NbCrGe(10-10) [#189], 5.8 Å thick layer; revPBE (remark: doubtful); workfunction 3.91 eV
Rh, (110) film, about 13 Å thick, with Ni for the outermost Rh; DFT-PBEsol; workfunction 4.79 eV
titanium monosilicide(010) [#65], 12.7 Å thick layer; AM05; workfunction 3.28 eV
RuNiAl2(110) [#123], 8.4 Å thick layer; DFT (LDA); workfunction 4.90 eV
ordered NiGe0.5Si0.5(100) [#31], 5.1 Å thick layer; DFT-PBE; workfunction 4.51 eV
Cu [Fm-3m], (110) surface, 5.0 Å film; DFT-PBEsol; workfunction 4.57 eV; vs experimental value: work function 4.5 eV (single crystal, (110) face, angle-resolved photoemission)
PdSn4(001) [#68], 9.6 Å thick layer; DFT-PBE; workfunction 4.35 eV
InGaBi2 [P-4m2], (001) surface, 9.5 Å film; PBE+D4 (remark: doubtful: the k-mesh, or the interpolation on it, may be too coarse); workfunction 4.31 eV
CrB-type scandium monosilicide(100), 7.9 Å thick layer; DFT-PBEsol; workfunction 4.01 eV
WC-type ZrS [P-6m2], (11-20) surface, 5.2 Å film; DFT-PBE; workfunction 3.60 eV
FeBC [P63mc], (10-10) surface, 9.4 Å film; DFT-PBEsol (remark: doubtful: the cells may differ in a second way, such as a distortion that only some of them made, so their differences needn't come from the stated change); workfunction 4.10 eV
TiGeSb(100) [#129], 9.2 Å thick layer; DFT-PBE; workfunction 4.21 eV
C11b tungsten disilicide(100), 8.1 Å thick layer; WC; workfunction 5.02 eV; vs experimental value: WSi2 (I4/mmm): work function 4.7 eV (approximate mid-value of reported values)
ordered In0.5Ga0.5Se, Pb_In in a sheet, on 1 of 9 sublattice sites; vdW-DF-C09 (remark: doubtful); workfunction 4.65 eV
HfZr2N3 [I4/mmm], (110) surface, 6.8 Å film; DFT-PBE; workfunction 1.93 eV
rhombohedral graphite (carbon), free-standing 2D crystal, 4-layer stack; DFT-r2SCAN (remark: doubtful); workfunction 4.36 eV; vs experimental value: C (graphene): work function 4.5 eV (monolayer, pristine, undoped)
NbSSe [P3m1], sheet, 3 layers; DFT-PBE (remark: doubtful); workfunction 4.91 eV
Pt3Hg(111) [#221], 11.6 Å thick layer; DFT-PBEsol; workfunction 5.32 eV
MoNi [P4/mmm], (101) surface, 6.4 Å film; vdW-DF-cx; workfunction 4.83 eV
TiVC2 [P4/mmm], (110) surface, 4.2 Å film; DFT-r2SCAN; workfunction 3.72 eV
ScAu2In [Fm-3m], (110) surface, 4.7 Å film; DFT-PBEsol; workfunction 4.29 eV
SrGaAl, (11-20) film, about 11 Å thick, with Sn for the outermost Al; DFT-PBE; workfunction 3.69 eV
C54 titanium digermanide(100) [#70], 3.8 Å thick layer; DFT (LDA); workfunction 4.38 eV
YCBr, free-standing 2D crystal; DFT-r2SCAN; workfunction 4.46 eV
ordered Hf0.5Zr0.5S2, Ta_Hf in a sheet, with 25% tantalum; SCAN; workfunction 5.32 eV
HfCoNiSi2 [I-4m2], (100) surface, 7.5 Å film; DFT-PBEsol; workfunction 4.52 eV
MnP-type zirconium monotelluride(100), 11.1 Å thick layer; rVV10; workfunction 4.75 eV
RuIr(110) [#123], 7.6 Å thick layer; DFT-PBEsol; workfunction 5.36 eV
tetrapalladium sulfide(100) [#114], 10.2 Å thick layer; DFT-PBEsol; workfunction 4.89 eV
TiSSe [#156], free-standing 2D crystal, 3-layer stack; optB88-vdW; workfunction 5.64 eV
AgInSn [P3m1], (11-20) surface, 8.7 Å film; r²SCAN+D3(BJ); workfunction 4.23 eV
Pt3Pd2(100) [#12], 4.0 Å thick layer; vdW-DF-C09; workfunction 5.29 eV